Calculated properties

We ran PBEsol on HSE06 geometries on Mn substituting for Ga in α-gallium nitride (charge 0, spin 2, about C3v symmetry, nucleus: Ga with 4 N at 1.95 to 1.96 Å, 3.17 Å from the atom with the most spin, mean of 3 alike) and found that its C_Q(⁶⁹Ga) is 4.09 MHz and its N↑ − N↓ in the atom's Voronoi cell is 0.005 electrons.